| Formula | Case | Method | Remark | Binding energy (positive if bound) relative to interstitial H 5.0 Å into the amorphous InGaZnO4, Fermi level at the VBM of amorphous InGaZnO4 [eV] |
|---|---|---|---|---|
| V_O–H complex near the a-SiO2/a-InGaZnO4 interface, model 2 | 6.6 Å deep in a-InGaZnO4, measured from interface 1 | HSE | one site in one model; a nearby site is lower; a lower state of another sort isn't counted; a lower structure may be missing; the passivant doesn't stay bonded at the defect; includes a wider rearrangement of the stack; its depth differs with its charge; not checked against measurements | 1.90 |